Q: What does r2SCAN-D4//ωB97X-D3(BJ) give for the gas-phase dissociative ionization e⁻ + HfCp(NH2)2 → Hf(NH2)2⁺ + Cp + 2 e⁻ (remark: not checked against measurements)?
A: The minimum energy thermochemically required for the reaction at 0 K is 10.47 eV.

Q: What does ωB97M-V//ωB97X-D3(BJ) give for the Pt(CO)₂⁺ + PF₃⁻ channel in the electron-impact ion-pair dissociation of gas-phase Pt(CO)₂(PF₃) (remark: not checked against measurements)?
A: The minimum energy thermochemically required for the reaction at 0 K is 10.12 eV.

Q: What does r2SCAN-D4//ωB97X-D3(BJ) give for the gas-phase dissociative ionization e⁻ + SnMe3(SMe) → SnMe3 + SMe⁺ + 2 e⁻ (remark: not checked against measurements)?
A: The minimum energy thermochemically required for the reaction at 0 K is 12.01 eV.

Task: estimate the r2SCAN-D4//ωB97X-D3(BJ) result for the gas-phase dissociative electron attachment e⁻ + SO2F → SOF + O⁻ (remark: not checked against measurements).
Answer: minimum energy thermochemically required for the reaction at 0 K 2.41 eV

Q: What does PBE0-D3(BJ)//ωB97X-D3(BJ) give for the gas-phase dissociative ionization e⁻ + PH(iPr) → P(iPr)⁺ (rearranged) + H + 2 e⁻ (remark: not checked against measurements)?
A: The minimum energy thermochemically required for the reaction at 0 K is 11.01 eV.

Task: estimate the PBE0-D3(BJ)//ωB97X-D3(BJ) result for the gas-phase dissociative electron attachment e⁻ + Hf(OEt)3 → Hf(OEt)2 + OEt⁻ (remark: not checked against measurements).
Answer: minimum energy thermochemically required for the reaction at 0 K 3.36 eV

Q: What does B2GP-PLYP-D3(BJ)//ωB97X-D3(BJ) give for the capture of a free electron by vapor-phase Mo(C₆H₆)(CO)₂ with dissociation to Mo(CO)₂⁻ + C₆H₆ (remark: not checked against measurements)?
A: The minimum energy thermochemically required for the reaction at 0 K is 1.94 eV.

Q: What does CCSD(T)//ωB97X-D3(BJ) give for the gas-phase ion-pair dissociation e⁻ + NbF₂ → NbF⁺ + F⁻ + e⁻ (remark: not checked against measurements)?
A: The minimum energy thermochemically required for the reaction at 0 K is 10.76 eV.

Q: What does B2GP-PLYP-D3(BJ)//ωB97X-D3(BJ) give for the gas-phase dissociative electron attachment e⁻ + ZnMe(O2CH) → Zn(O2CH)⁻ (rearranged) + CH3 (remark: not checked against measurements)?
A: The minimum energy thermochemically required for the reaction at 0 K is 1.12 eV.

Task: estimate the B2GP-PLYP-D3(BJ)//ωB97X-D3(BJ) result for O atom elimination from TeO(OH)₂ upon gas-phase electron capture to leave the Te(OH)₂⁻ anion (remark: not checked against measurements).
Answer: minimum energy thermochemically required for the reaction at 0 K 3.10 eV

Q: What does r2SCAN-D4//ωB97X-D3(BJ) give for the gas-phase dissociative electron attachment e⁻ + NiCl2(NMe3) → NiCl2⁻ + NMe3 (remark: not checked against measurements)?
A: The minimum energy thermochemically required for the reaction at 0 K is -1.27 eV.

Task: estimate the ωB97M-V//ωB97X-D3(BJ) result for the gas-phase dissociative electron attachment e⁻ + SH(NEt2) → S(NEt2)⁻ + H (remark: not checked against measurements).
Answer: minimum energy thermochemically required for the reaction at 0 K 1.66 eV

Q: What does ωB97M-V//ωB97X-D3(BJ) give for the gas-phase dissociative electron attachment e⁻ + MnO(OH)2 → MnO(OH) + OH⁻ (remark: not checked against measurements; spin-contaminated)?
A: The minimum energy thermochemically required for the reaction at 0 K is 1.41 eV.

Task: estimate the PBE0-D3(BJ)//ωB97X-D3(BJ) result for I atom elimination from AlBr₂I upon gas-phase electron capture to leave the AlBr₂⁻ anion (remark: not checked against measurements).
Answer: minimum energy thermochemically required for the reaction at 0 K 0.96 eV

Task: estimate the B2GP-PLYP-D3(BJ)//ωB97X-D3(BJ) result for the gas-phase dissociative ionization e⁻ + TiCl4(PMe3) → TiCl3(PMe3) + Cl⁺ + 2 e⁻ (remark: not checked against measurements).
Answer: minimum energy thermochemically required for the reaction at 0 K 16.32 eV

Task: estimate the PBE0-D3(BJ)//ωB97X-D3(BJ) result for the gas-phase dissociative ionization e⁻ + GaCl3(NCMe) → GaCl2(NCMe)⁺ + Cl + 2 e⁻ (NCMe: acetonitrile) (remark: not checked against measurements).
Answer: minimum energy thermochemically required for the reaction at 0 K 10.68 eV

Q: What does ωB97M-V//ωB97X-D3(BJ) give for H atom elimination from RhH(PF₃)₃ upon gas-phase electron capture to leave the Rh(PF₃)₃⁻ anion (remark: not checked against measurements)?
A: The minimum energy thermochemically required for the reaction at 0 K is 0.02 eV.

Q: What does ωB97M-V//ωB97X-D3(BJ) give for the gas-phase dissociative electron attachment e⁻ + BCl2(OSiMe3) → BCl2 + OSiMe3⁻ (remark: not checked against measurements)?
A: The minimum energy thermochemically required for the reaction at 0 K is 3.68 eV.

Task: estimate the B2GP-PLYP-D3(BJ)//ωB97X-D3(BJ) result for the gas-phase ion-pair dissociation e⁻ + AlH₃(NH₃) → AlH₂(NH₃)⁺ + H⁻ + e⁻ (remark: not checked against measurements).
Answer: minimum energy thermochemically required for the reaction at 0 K 8.62 eV

Q: What does r2SCAN-D4//ωB97X-D3(BJ) give for the gas-phase ion-pair formation e⁻ + Ta(NtBu)(NEtMe)2 → Ta(NtBu)(NEtMe)⁻ + NEtMe⁺ (rearranged) + e⁻ (remark: not checked against measurements)?
A: The minimum energy thermochemically required for the reaction at 0 K is 8.64 eV.

Task: estimate the CCSD(T)//ωB97X-D3(BJ) result for the gas-phase EI fragmentation pathway SeCl₃ + e⁻ → SeCl₂ + Cl⁺ + 2e⁻ (remark: not checked against measurements).
Answer: minimum energy thermochemically required for the reaction at 0 K 13.85 eV

Q: What does CCSD(T)//ωB97X-D3(BJ) give for the gas-phase dissociative ionization e⁻ + Ge(NMe2) → Ge + NMe2⁺ + 2 e⁻ (remark: not checked against measurements; an atom's spin-orbit lowering may be too small; a ground state's spin is unsure; the ion is taken intact, though it has a lower isomer)?
A: The minimum energy thermochemically required for the reaction at 0 K is 12.18 eV.

Task: estimate the CCSD(T)//ωB97X-D3(BJ) result for the polar dissociation of an isolated IrF(CO) molecule to IrF⁻ and CO⁺ by electron impact (remark: not checked against measurements).
Answer: minimum energy thermochemically required for the reaction at 0 K 14.86 eV

Q: What does B2GP-PLYP-D3(BJ)//ωB97X-D3(BJ) give for the gas-phase ion-pair formation e⁻ + CoCl2(NMe3) → CoCl2⁻ + NMe3⁺ + e⁻ (remark: not checked against measurements; spin-contaminated)?
A: The minimum energy thermochemically required for the reaction at 0 K is 6.38 eV.

Task: estimate the CCSD(T)//ωB97X-D3(BJ) result for the gas-phase dissociative ionization e⁻ + ReCl2 → ReCl⁺ + Cl + 2 e⁻ (remark: not checked against measurements).
Answer: minimum energy thermochemically required for the reaction at 0 K 12.34 eV

Task: estimate the PBE0-D3(BJ)//ωB97X-D3(BJ) result for the gas-phase EI fragmentation pathway GaCl(OH)₂ + e⁻ → Ga(OH)₂ + Cl⁺ + 2e⁻ (remark: not checked against measurements).
Answer: minimum energy thermochemically required for the reaction at 0 K 17.19 eV

Task: estimate the PBE0-D3(BJ)//ωB97X-D3(BJ) result for the gas-phase ion-pair formation e⁻ + SeMe(NCO) → SeMe⁺ + NCO⁻ + e⁻ (remark: not checked against measurements).
Answer: minimum energy thermochemically required for the reaction at 0 K 8.03 eV

Q: What does r2SCAN-D4//ωB97X-D3(BJ) give for the gas-phase DEA reaction SbCl₃(PH₃) + e⁻ → SbCl₂(PH₃) + Cl⁻ (remark: not checked against measurements)?
A: The minimum energy thermochemically required for the reaction at 0 K is -0.17 eV.

Task: estimate the ωB97M-V//ωB97X-D3(BJ) result for the gas-phase dissociative ionization e⁻ + Mo(PF3)2 → Mo(PF3) + PF3⁺ + 2 e⁻ (remark: not checked against measurements; a ground state's spin is unsure).
Answer: minimum energy thermochemically required for the reaction at 0 K 12.88 eV

Q: What does PBE0-D3(BJ)//ωB97X-D3(BJ) give for the gas-phase dissociative ionization e⁻ + SnMe3 → SnMe2⁺ + CH3 + 2 e⁻ (remark: not checked against measurements)?
A: The minimum energy thermochemically required for the reaction at 0 K is 9.26 eV.

Task: estimate the ωB97M-V//ωB97X-D3(BJ) result for F-atom loss on electron ionization of gaseous MnOF (products: MnO⁺ + F + 2 e⁻) (remark: not checked against measurements; spin-contaminated).
Answer: minimum energy thermochemically required for the reaction at 0 K 13.42 eV

Q: What does r2SCAN-D4//ωB97X-D3(BJ) give for the gas-phase dissociative electron attachment e⁻ + ZrCl3(OCH2CF3) → ZrCl3 + OCH2CF3⁻ (remark: not checked against measurements)?
A: The minimum energy thermochemically required for the reaction at 0 K is 2.47 eV.